At the rev-vdW-DF2//r2SCAN+rVV10 level, the reaction Ru(tmm)(CO)3 → Ru(tmm)(CO)2* + CO* (Ru(tmm)(CO)3 = tricarbonyl(trimethylenemethane)ruthenium) at a full inhibitor layer of ethanethiol (bound by EtSH → C2H5S* + ½ H2; 6.1 per nm²), less one molecule per cell, on Cu(111) (clean surface) (1.48 nm² cell) (remark: not checked against measurements; a surface atom is drawn up, over an unknown barrier) shows an energy change of reaction from isolated reactants to adsorbed products of 1.01 eV.
According to DD-RSH-CAM, Ru on Ta's site in ferroelectric LiTaO3 [R3c] has a zero-phonon line for hole capture in charge state -1 of 3.39 eV, a lattice relaxation energy for hole capture by the -1 charge state of 0.94 eV, a mean phonon energy ħω for hole capture at q = -1 of 91 meV, a HR factor S, lower limit (h⁺ capture, charge state -1) of 10.3, a classical hole capture barrier (q = -1) of 1.61 eV and a peak emission energy E_em for hole capture at charge -1 (if radiative) of 2.46 eV.
At the r²SCAN level, S substituting for Ti at the coincidence interface of C54 TiSi2(001) with bcc Ta(110) (one solute atom per 1.18 nm², matched at 6:15 surface cells, rotated by 10.7°, Ta strained by 1.6% and 0.2%, with a the shortest axis and c the longest) (remark: this method missed its lab check; an idealized interface, with no sites tried inside the Ta; the conductor would break within itself first) shows a free-surface minus interface segregation energy per solute atom (Rice-Wang, negative = embrittling), with the solute on the TiSi2 fracture surface of -1.39 eV and a ΔW_sep/A, solute on the TiSi2 fracture surface of -0.19 J/m2.
According to r2SCAN+rVV10, a Pca2_1 ZrO2 (011) slab in vacuum (8 cation layers) (polar axis c, in-plane lattice relaxed, with areas as cut, bare, faces named by its polarization as cut) (remark: not checked against measurements; the film left that phase as it relaxed, and what it became depends on the search) has an eff. coordination no., cation layer 1 from the positive-polarization side of 5.9, an eff. coordination no., cation layer 2 from the positive-polarization side of 6.7, an eff. coordination no., cation layer 3 from the positive-polarization side of 6.6, an eff. coordination no., cation layer 4 from the positive-polarization side of 6.6, an eff. coordination no., cation layer 5 from the positive-polarization side of 6.6 and an eff. coordination no., cation layer 6 from the positive-polarization side of 6.6.
According to HSE, an aluminum substitutional on silicon (Al_Si) in hafnon (HfSiO4) (charge 0, spin 1/2, about Cs symmetry, nucleus: O with 1 Si at 1.63 Å and 2 Hf at 2.11 to 2.30 Å, 2.79 Å from the atom with the most spin, mean of 2 alike) (remark: a lower, rearranged state exists) has a local p-channel spin population (PAW-sphere projection) of 0.025 electrons.
According to r2SCAN+rVV10, a shorted capacitor of tetragonal (P4mm) BaTiO3 (001) between Fe(001) electrodes (17 cation planes thick, ending in BaO, bcc Fe strained to fit the film, abrupt single-domain model) (remark: not checked against measurements) has a relative change in out-of-plane lattice spacing from bulk to film center at the same in-plane lattice of -0.7 % and a bulk ⟨Δz⟩ (mean out-of-plane polar cation–anion offset) of 0.14 Å.
At the scalar-relativistic CCSD(T) level, an isolated pair of neutral Ar and Co atoms (lowest electronic state found, head-on collision, by centre-of-mass energy) (remark: not checked against measurements; less sure, as one determinant describes the pair poorly) shows a r_min at 3 eV of 1.777 Å, a r_min at 10 eV of 1.455 Å and a r_min at 3000 eV of 0.3271 Å.
According to transition-state theory on ωB97M-V//r2SCAN+rVV10, MoO2Cl2 adsorbed on a full inhibitor layer of butylphosphonic acid (bound by BuPO3H2 + OH* → PC4H10O3* + H2O; 3.4 per nm²) on native oxide of molybdenum, modeled as amorphous MoO3 with 4.1 OH per nm² (1.46 nm² cell) (remark: not checked against measurements; one patch of a glass that a learned potential made; with estimated vibrations) has a log10 of the rate coefficient for molecular desorption in s⁻¹ at 250 °C of 11.3 and a log10 of the rate coefficient for molecular desorption in s⁻¹ at 400 °C of 12.8.
At the transition-state theory on r2SCAN+rVV10 level, the reaction GaMe3 → C3H8Ga* + H* (by C-H scission; GaMe3 = trimethylgallium) at a full inhibitor layer of butanethiol (bound by BuSH → C4H9S* + ½ H2; 5.9 per nm²) on Mo(110) (clean surface) (1.54 nm² cell, gas at 10 Pa) (remark: not checked against measurements; an unconfirmed saddle; assumes that the H is carried off; with estimated vibrations) shows a log10(r_net / s⁻¹) per site at 150 °C, competing reactions neglected of -23.9, a log10(r_net / s⁻¹) per site at 250 °C, competing reactions neglected of -19.6 and a log10(r_net / s⁻¹) per site at 350 °C, competing reactions neglected of -16.6.
At the PBE0-D3(BJ) on r2SCAN+rVV10 geometries level, the reaction Si-O + NH3 → Si-NH2 + H-O of one molecule with one Si-O bond in amorphous Si4O5N2 network (at one 1.67 Å bond picked for a low transition state and for a low product, with the attacked Si bonded to 3 O and 1 N, and the leaving O to 2 Si at an angle of 91° to the bond) (remark: a learned potential made the glass) shows a calculated zone-center band gap of the bare supercell before adding the molecule of 6.07 eV and a calculated supercell band gap at Γ in the product state of 6.08 eV.
At the r2SCAN+rVV10 level, one H2O on free-standing 1L h-BN with a ring hexavacancy (6 edge atoms, one H each) (at the transition state for passing through) (remark: within the noise) shows an imaginary frequency along the path in the rigid-sheet approximation of 79 cm-1.
According to transition-state theory on optB88-vdW//r2SCAN+rVV10, (1-ethyl-1,4-cyclohexadiene)(ethylbenzene)ruthenium adsorbed on a full inhibitor layer of butanal (bound by butanal → C4H7O* + ½ H2; 3.8 per nm²), less one molecule per cell, on Ru(0001) (clean surface) (1.57 nm² cell) (remark: not checked against measurements; with estimated vibrations) has an Arrhenius desorption activation energy of the intact molecule at 250 °C of 0.99 eV, a log10 of the rate coefficient for molecular desorption in s⁻¹ at 150 °C of 7.3, a log10 of the rate coefficient for molecular desorption in s⁻¹ at 250 °C of 9.6 and a log10 of the rate coefficient for molecular desorption in s⁻¹ at 350 °C of 11.1.